Simulation summary

The $\mathrm{H_{i}}$ defect in ZrC (space group #225) (H at its preferred site, with 1 C in its coordination shell) was studied in r2SCAN, where its energy quantum of the softest of the three localised hydrogen vibrations with the host held fixed equals 155 meV, its ħω_2 of H in the frozen host (ω$_1$ ≤ ω$_2$ ≤ ω$_3$) equals 155 meV and its highest H vibrational frequency ħω in the rigid-lattice approximation equals 293 meV.
Interstitial H in Hf (space group P63/mmc) (another low site, H next to 6 Hf, 2.23 Å from the nearest ideal Hf site) was studied in r2SCAN, where its energy quantum of the softest of the three localised hydrogen vibrations with the host held fixed equals 92 meV, its ħω_2 of H in the frozen host (ω$_1$ ≤ ω$_2$ ≤ ω$_3$) equals 92 meV and its highest H vibrational frequency ħω in the rigid-lattice approximation equals 107 meV.
Interstitial H in Zr (space group P63/mmc) (most stable site without zero-point energy, H next to 4 Zr) was studied in r2SCAN, where its energy quantum of the softest of the three localised hydrogen vibrations with the host held fixed equals 135 meV, its ħω_2 of H in the frozen host (ω$_1$ ≤ ω$_2$ ≤ ω$_3$) equals 159 meV and its highest H vibrational frequency ħω in the rigid-lattice approximation equals 159 meV.